With ωB97M-V//r2SCAN+rVV10, we obtain for the reaction Cd* + pyridine(g) → Cd(py)* (py = pyridine) at a top Cd atom (originally bonded to 7 F) on (111) CdF<sub>2</sub> surface (1.50 nm² cell) (remark: not checked against measurements) a reaction energy of the ligand's uptake of -1.01 eV.
With ωB97M-V/C-PCM//B3LYP-D4, we obtain for Si–N bond rupture upon HCl attack on the silicon nitride model compound Si(NH<sub>2</sub>)<sub>3</sub>-N(SiH<sub>3</sub>)<sub>2</sub> in aqueous media (3 further explicit waters, etchant at 1 mol/L, its parts already together, direct path with no adduct) (remark: this method missed its lab check; the change with temperature is unreliable; another of the molecules may react from a side branch more easily; ωB97M-V's Si-N barriers are far below those from measured etch rates) a log10 of the Eyring rate per bond in s⁻¹ (80 °C, 1 mol/L of preassociated etchant) of -1.0.
Calculations on an adlayer of MeCp on Al-terminated D023-ZrAl3(110) (2.45 nm² cell) with optB88-vdW//rev-vdW-DF2 (remark: not checked against measurements) yield a mean formation energy per adsorbate (2.9 per nm², against CH4(g) and H2(g)) of 5.38 eV, a mean formation energy per adsorbate (4.1 per nm², against CH4(g) and H2(g)) of 5.61 eV and a mean formation energy per adsorbate (4.5 per nm², against CH4(g) and H2(g)) of 5.88 eV.
With r2SCAN, we obtain for antipolar orthorhombic (Pbca) HfO2 with Ti on 12.5% of the cation sites (clamped to the polar phase's (111) plane at -2% biaxial strain, in its own lowest orientation, one quasi-random Hf28Ti4O64 cell) (remark: not checked against measurements) an energy relative to the polar Pca21 film of -19.1 meV per formula unit.
Calculations on the surface reaction MoCl<sub>3</sub>(a) → MoCl<sub>2</sub>(a) + Cl(a) on the Si termination of Mo<sub>3</sub>Si(110) in the presence of 17.7 preadsorbed Si atoms per nm² (1.35 nm² cell) with optB88-vdW//rev-vdW-DF2 (remark: the same calculation in rev-vdW-DF2 missed its lab check on clean surfaces' barriers; the surface itself rearranges; the search may have missed a lower arrangement of the layer; the clean surface's value is doubtful) yield an energy of the transition state less that on the clean surface, both relative to the gas of 0.35 eV.
With r2SCAN+rVV10, we obtain for a neutral B atom on Ge's site in adsorbate-free Ge(001)-(2×1) strained biaxially by −3.0% in the surface plane (1.20 nm² cell) (remark: includes a rearrangement of the surface) a mean length of the B atom's bonds to the host (in the second atomic layer) of 2.10 Å.
Calculations on an O atom (bonded to 3 Ga; 2.82 Å from the defect) at an O vacancy holding one H (charge -1; as H on metal; the missing O was bonded to 3 Ga; nearest metals Ga at 1.6 Å, Ga at 1.7 Å, Ga at 2.1 Å, Ga at 3.2 Å and Ga at 3.6 Å) in gallium zinc oxide (amorphous, 5 Ga per 1 Zn) with r2SCAN (remark: such values missed their lab check; a learned potential made the glass; metals trap two of the electrons) yield a quadrupole coupling C_Q of ¹⁷O of 6.11 MHz and a field-gradient asymmetry η of 0.07.
With DD-PBE0 on HSE06 geometries, we obtain for the complex formed by F replacing O and a Si-on-Hf antisite defect in hafnon (HfSiO<sub>4</sub>) (charge 0, spin 1/2, about C1 symmetry) a net spin on all the F atoms of 0.04 electrons, a net spin on all the Hf atoms of 0.00 electrons, a net spin on all the O atoms of 0.31 electrons and a net spin on all the Si atoms of 0.64 electrons.